Computed values

The (001) surface plane of Ba7GaBi2O2 (I4/mmm, No. 139) (d_slab = 14.4 Å) was studied in optPBE-vdW (remark: doubtful: it includes the strain energy of another functional's geometry), where its E_surf equals 0.39 J/m².
Within r2SCAN, the (100) surface plane of LuCuCoP2 (I-4m2, No. 119) (d_slab = 5.6 Å) is found to have an E_surf of 1.60 J/m².
Within r2SCAN+rVV10, Al-site Ni in L10 titanium monoaluminide (sublattice concentration 1/16) is found to have a mean density of states in a window of roughly ±0.4 eV centred on EF of 0.842 states/eV per atom.
Sn-site Pb (next to 3 Au and 1 Sb) in Au2Sn2Sb (Cmc21, No. 36) (sublattice concentration 1/12) was studied in PET-OMAD-S (machine-learned potential), where its substitution energy equals 0.29 eV.
Within LDA, ZrVTe4 (P2/m, No. 10) (remark: doubtful) is found to have a mean density of states in a window of roughly ±0.2 eV centred on EF of 0.663 states/eV per atom.
The (001) surface plane of Mg2IrZn2 (C2/c, No. 15) (d_slab = 6.6 Å) was studied in r2SCAN+SOC (remark: doubtful: it includes the strain energy of another functional's geometry), where its E_surf equals 1.28 J/m².
Within PBEsol, KCl2 (C2/m, No. 12) is found to have a ΔEf of -1.40 eV/atom.
Sc2Pd2Ag (P4/mbm, No. 127) was studied in HSE06, where its mean density of states in a window of roughly ±0.4 eV centred on EF equals 0.576 states/eV per atom.
Within vdW-DF3-opt1, the (110) surface plane of NiCu2Zn3 (P4/mmm, No. 123) (d_slab = 7.6 Å) is found to have an E_vac − EF of 4.67 eV.
Within GAM, the neutral O vacancy (next to 1 Ga and 1 Ge) in Sr3Ga3Ge2TaO14 (P321, No. 150) (46-atom supercell, elemental reference states) (remark: doubtful: it includes the strain energy of another functional's geometry) is found to have a defect formation energy of 3.44 eV.
Within PBEsol, the neutral O self-interstitial in TiGe3O8 (P2/m, No. 10) (48-atom supercell) is found to have a calculated largest energy gap near the Fermi level of 1.437 eV and a calculated occupied-unoccupied gap of 1.437 eV.
Within HSE06, a neutral Y antisite on the Pt site (site 4 of 4) in CaY3Pt8 (P3m1, No. 156) (36-atom supercell, elemental reference states) (remark: doubtful: it includes the strain energy of another functional's geometry) is found to have a defect formation energy of 0.94 eV.
Within PBEsol, F-site O (site 1 of 2) in trirutile lithium hexafluorotitanate (doped with 8.33% oxygen) is found to have a net spin magnetic moment per cell of 1 Bohr magnetons and a max. atomic spin moment ms of 0.708 Bohr magnetons.
Within WC, the neutral Se vacancy (6-fold site) in Sr3La3ScSe8 (R-3m, No. 166) (30-atom supercell, elemental reference states) (remark: doubtful: it includes the strain energy of another functional's geometry) is found to have a defect formation energy of 5.10 eV.
Within PET-OMat-S (machine-learned potential), Ru4FeGa5 (P4/mmm, No. 123) is found to have a ΔEf of -0.21 eV/atom.
Nb2CrB2 (P4/mbm, No. 127) was studied in MACE-MPA-0 (machine-learned potential), where its cell volume per atom equals 11.5 Å³ per atom.